{"compound": "N12P6SeZn4", "space_group": "I-43m", "method": "r2SCAN meta-GGA", "high-frequency relative permittivity": 4.30, "ionic permittivity": 3.88, "refractive index (RI)": 2.07, "birefringence δ": 0.000, "sub-gap reflectivity R": 0.122, "optical polarizability [Å³ per formula unit]": 34.8}
{"compound": "BaFe2O4 (barium monoferrite)", "space_group": "Cmc2_1", "system": "at T = 600 K", "method": "r²SCAN+U", "median mean free path of heat-carrying phonons [nm]": 18, "median speed of heat-carrying phonons [km s⁻¹]": 2.5, "τ_median of heat-conducting phonons [ps]": 6.2}
{"compound": "CdHgMg2Se4", "space_group": "I-42m", "system": "hole carriers", "method": "HSE06 with spin–orbit coupling", "Seebeck coefficient S at T = 600 K and doping concentration 1e+18 cm⁻³ [μV/K]": 637, "Seebeck coefficient S at T = 600 K and doping concentration 1e+19 cm⁻³ [μV/K]": 441, "Seebeck coefficient S at T = 600 K and doping concentration 1e+20 cm⁻³ [μV/K]": 254, "Seebeck coefficient S at T = 600 K and doping concentration 1e+21 cm⁻³ [μV/K]": 108}
{"compound": "FeO7SbSr3", "space_group": "I4mm", "method": "HSE06 hybrid DFT", "high-frequency relative permittivity": 3.91, "refractive index (RI)": 1.98, "birefringence δ": 0.049, "sub-gap reflectivity R": 0.108, "optical polarizability [Å³ per formula unit]": 19.3}
{"compound": "Mn(SCN)2 (manganese(II) thiocyanate)", "space_group": "C2/m", "method": "r²SCAN+rVV10 and HSE06", "frequency of the most intense IR-active phonon [cm-1]": 2141, "band strength A of the most intense IR absorption [km/mol]": 3232, "total IR intensity [km/mol]": 3906, "wavenumber of the highest-lying longitudinal polar phonon [cm-1]": 2202}
{"compound": "AsPRu", "space_group": "Pmn2_1", "method": "r²SCAN with spin–orbit coupling", "remark": "The undoped crystal's own electrons and holes change the coefficient by 10 μV/K or more up to 10¹⁹ per cm³ at 600 K and up to 10²⁰ at 900 K, and the second set's often at heavier doping and lower temperature too. Those values hang on the gap, and on giving electrons and holes the same relaxation time. r2SCAN usually makes a gap too narrow. HSE06 gives these bands a gap of 0.95 eV", "intrinsic electrical conductivity in the a direction divided by the relaxation time at 300 K [×10¹⁸ per Ω m s]": 0.00024, "intrinsic electrical conductivity in the a direction divided by the relaxation time at 600 K [×10¹⁸ per Ω m s]": 0.075, "intrinsic electrical conductivity in the a direction divided by the relaxation time at 900 K [×10¹⁸ per Ω m s]": 0.73, "σbb/τ at zero doping and T = 300 K [×10¹⁸ per Ω m s]": 0.00021, "σbb/τ at zero doping and T = 600 K [×10¹⁸ per Ω m s]": 0.068, "σbb/τ at zero doping and T = 900 K [×10¹⁸ per Ω m s]": 0.68}
{"compound": "CdZn4Te5", "space_group": "P3m1", "method": "r²SCAN and r²SCAN+rVV10", "largest linear electro-optic coefficient [pm/V]": 4.71, "maximum n³r [pm/V]": 102, "maximum n³r/ε with ε along the applied field [pm/V]": 9.80}
{"compound": "MgO4V2", "space_group": "I4_1/a", "method": "r²SCAN+U", "compressive thermal stress along a per unit temperature rise in a fixed cell at 300 K [MPa/K]": 2.5, "b-axis thermal pressure coefficient at 300 K [MPa/K]": 2.5, "thermal pressure coefficient along the c axis at 300 K [MPa/K]": 3.0}